Crystal & System & Theory & Remark & Result \\
\hline
HF$_{2}$⁻-mediated Ta–O bond breaking with NH$_{4}$⁺ participation in the Ta$_{2}$O$_{5}$ model compound TaO(OH)$_{2}$-OTaO(OH)$_{2}$ in water & 3 further explicit waters, etchant at 1 mol/L, its parts already together, an alternative to the lowest path found, a path on which the metal first binds the new group & ωB97M-V/SMD//B3LYP-D4 & this method missed its lab check; the vibrations don't confirm a saddle; the metal has fewer neighbors than in many solids, so may react far more easily than its film; the metal may hold too few waters; ωB97M-V's barriers on metals are below measured ones; forms with a further bridge, which can be much lower, were left out & Gibbs energy barrier at 25 °C (largest rise from the reactants or any minimum reached first) 71.2 kJ/mol \\
aqueous cleavage of the Ga-O bond of Ga(OH)2(H2O)-OZn(OH)(H2O)2 (a cluster model of an oxide of In, Ga, Zn or Sn, such as IGZO or ITO) by water & 3 further explicit waters, in pure water, hydrolysis & ωB97M-V/C-PCM//B3LYP-D4 & this method missed its lab check; the metal has fewer neighbors than in many solids, so may react far more easily than its film; the metal may hold too few waters; ωB97M-V's barriers on metals are below measured ones; forms with a further bridge, which can be much lower, were left out & Gibbs energy barrier at 25 °C (largest rise from the reactants or any minimum reached first) 34.6 kJ/mol; log10 of the Eyring rate per bond in s⁻¹ (25 °C, in pure water) 6.7 \\
aqueous cleavage of the Si-Si bond of Si(OH)F-Si on an edge of a ten-atom cage cut from silicon and capped with H, as on a (100) face (a cluster model of silicon) by acid hydrolysis with H3O⁺ & 3 further explicit waters, etchant at 1 mol/L, associative path & r2SCAN-D4/SMD//B3LYP-D4 & this method missed its lab check; probably too high, as the hydronium must stay beside the bond & Gibbs energy barrier at 25 °C (largest rise from the reactants or any minimum reached first) 117.1 kJ/mol; log10 of the Eyring rate per bond in s⁻¹ (25 °C, 1 mol/L of etchant) -7.7 \\
aqueous reaction between HF and Si(OH)$_{3}$-CH$_{2}$Si(OH)$_{3}$ (a cluster analogue of SiC or SiCO) that breaks the Si–C linkage & 3 further explicit waters, etchant at 1 mol/L, associative path & LC-ωPBE-D3(BJ)/SMD//B3LYP-D4 & this method missed its lab check & Gibbs energy barrier at 25 °C (largest rise from the reactants or any minimum reached first) 160.5 kJ/mol; log10 of the Eyring rate per bond in s⁻¹ (25 °C, 1 mol/L of etchant) -15.3 \\
the aqueous cleavage of the Si-O bond of SiF3-OHf(OH)3 (a cluster model of a silicate of Hf) by HF2⁻ & 3 further explicit waters, etchant at 1 mol/L, an alternative to the lowest path found, associative path & LC-ωPBE-D3(BJ)/SMD//B3LYP-D4 & this method missed its lab check; the metal has fewer neighbors than in many solids, so may react far more easily than its film; the metal may hold too few waters; forms with a further bridge, which can be much lower, were left out & Gibbs energy barrier at 25 °C (largest rise from the reactants or any minimum reached first) 55.4 kJ/mol \\
HF$_{2}$⁻-mediated In–N bond scission in the InN model cluster InF$_{2}$(H$_{2}$O)-NHIn(OH)$_{2}$(H$_{2}$O) in water & 3 further explicit waters, etchant at 1 mol/L, an alternative to the lowest path found, a path on which the metal first binds the new group & LC-ωPBE-D3(BJ)/SMD//B3LYP-D4 & this method missed its lab check; the metal has fewer neighbors than in many solids, so may react far more easily than its film; the metal may hold too few waters; ωB97M-V's barriers on metals are below measured ones; forms with a further bridge, which can be much lower, were left out & Gibbs energy barrier at 25 °C (largest rise from the reactants or any minimum reached first) 76.9 kJ/mol \\
SiF$_{3}$-SnH$_{3}$ + HO$_{2}$⁻ reaction in aqueous solution (Si–Sn bond oxidation, SiGeSn cluster model) & 3 further explicit waters, etchant at 1 mol/L, a third alternative to the lowest path found, multistep oxidation & PBE0-D3(BJ)/SMD//B3LYP-D4 & this method missed its lab check; rough, as a constrained structure stands in for a saddle & Gibbs energy barrier at 25 °C (largest rise from the reactants or any minimum reached first) 34.3 kJ/mol \\
the aqueous cleavage of the W-O bond of WO2(OH)-OWO2OH (a cluster model of WO3) by water & 2 further explicit waters, in pure water, hydrolysis & ωB97M-V/C-PCM//B3LYP-D4 & this method missed its lab check; rough, as its top isn't a saddle; the metal has fewer neighbors than in many solids, so may react far more easily than its film; the metal may hold too few waters; ωB97M-V's barriers on metals are below measured ones; forms with a further bridge, which can be much lower, were left out & Gibbs energy barrier at 25 °C (largest rise from the reactants or any minimum reached first) 23.0 kJ/mol; log10 of the Eyring rate per bond in s⁻¹ (25 °C, in pure water) 8.8 \\
Ga–O scission by HCl(aq) in a cluster model of In, Ga, Zn or Sn oxide such as IGZO or ITO (Ga(OH)$_{2}$(H$_{2}$O)–OZn(OH)(H$_{2}$O)$_{2}$) & 3 further explicit waters, etchant at 1 mol/L, its parts already together, a path on which the metal first binds the new group & r2SCAN-D4/SMD//B3LYP-D4 & this method missed its lab check; the metal has fewer neighbors than in many solids, so may react far more easily than its film; the metal may hold too few waters; ωB97M-V's barriers on metals are below measured ones; forms with a further bridge, which can be much lower, were left out & Gibbs energy barrier at 25 °C (largest rise from the reactants or any minimum reached first) 47.6 kJ/mol; log10 of the Eyring rate per bond in s⁻¹ (25 °C, 1 mol/L of preassociated etchant) 4.4 \\
H$_{3}$PO$_{4}$-assisted hydrolysis of the Si–Ge bond in the SiGe cluster model Si(OH)$_{3}$-GeH$_{3}$ in aqueous solution & 3 further explicit waters, etchant at 1 mol/L, an alternative to the lowest path found, associative path & ωB97M-V/SMD//B3LYP-D4 & this method missed its lab check; ωB97M-V's barriers for Ge and SiGe are far above those from measured etch rates & Gibbs energy barrier at 25 °C (largest rise from the reactants or any minimum reached first) 96.2 kJ/mol \\
bond-cleaving attack of HF, accompanied by H$_{3}$PO$_{4}$, on the Si–N bond of the Si3N4 cluster model Si(NHSiH$_{3}$)(NH$_{2}$)$_{2}$-NH$_{2}$ in water & 3 further explicit waters, etchant at 1 mol/L, its parts already together, an alternative to the lowest path found, associative path & PBE0-D3(BJ)/SMD//B3LYP-D4 & this method missed its lab check; ωB97M-V's Si-N barriers are far below those from measured etch rates & Gibbs energy barrier at 25 °C (largest rise from the reactants or any minimum reached first) 68.1 kJ/mol \\
wet etching of the Si-O bond of SiF$_{3}$-OAl(OH)$_{3}$⁻ by HF$_{2}$⁻ (cluster model of a silicate of Al) & 3 further explicit waters, etchant at 1 mol/L, associative path & r2SCAN-D4/SMD//B3LYP-D4 & this method missed its lab check; continuum solvation is poor at so high a charge; another path, with a much lower barrier, may be taken instead; the metal has fewer neighbors than in many solids, so may react far more easily than its film; the metal may hold too few waters; forms with a further bridge, which can be much lower, were left out & Gibbs energy barrier at 25 °C (largest rise from the reactants or any minimum reached first) 30.5 kJ/mol; log10 of the Eyring rate per bond in s⁻¹ (25 °C, 1 mol/L of etchant) 7.4 \\
B-O bond-breaking reaction in wet etching of borosilicate glass (modeled as a B(OH)$_{2}$-OSi(OH)$_{3}$ cluster) by aqueous OH⁻ & 2 further explicit waters, etchant at 1 mol/L, associative path & r2SCAN-D4/SMD//B3LYP-D4 & this method missed its lab check & Gibbs energy barrier at 25 °C (largest rise from the reactants or any minimum reached first) 48.8 kJ/mol; log10 of the Eyring rate per bond in s⁻¹ (25 °C, 1 mol/L of etchant) 4.2 \\
scission of the Si-N bond of Si(NHSiH$_{3}$)(NH$_{2}$)$_{2}$-NH$_{2}$ (a Si3N4 model cluster) by H$_{2}$F$_{3}$⁻ in aqueous solution & 3 further explicit waters, etchant at 1 mol/L, an alternative to the lowest path found, associative path & PBE0-D3(BJ)/SMD//B3LYP-D4 & this method missed its lab check; ωB97M-V's Si-N barriers are far below those from measured etch rates & Gibbs energy barrier at 25 °C (largest rise from the reactants or any minimum reached first) 30.7 kJ/mol \\
H$_{3}$O⁺-assisted cleavage of the Si–O bond by HF in water for the Si(OH)$_{3}$-OSi(OSiH$_{3}$)$_{3}$ cluster model of SiO$_{2}$ & 3 further explicit waters, etchant at 1 mol/L, its parts already together, associative path & r2SCAN-D4/SMD//B3LYP-D4 & this method missed its lab check & Gibbs energy barrier at 25 °C (largest rise from the reactants or any minimum reached first) 58.4 kJ/mol; log10 of the Eyring rate per bond in s⁻¹ (25 °C, 1 mol/L of preassociated etchant) 2.6 \\
aqueous oxidation of the Si-H bond of SiH-H on an edge of a ten-atom cage cut from silicon and capped with H, as on a (100) face (a cluster model of silicon) by peracetic acid with HF & 3 further explicit waters, etchant at 1 mol/L, its parts already together, one-step oxidation & ωB97M-V/SMD//B3LYP-D4 & this method missed its lab check & Gibbs energy barrier at 25 °C (largest rise from the reactants or any minimum reached first) 132.9 kJ/mol; log10 of the Eyring rate per bond in s⁻¹ (25 °C, 1 mol/L of preassociated etchant) -10.5 \\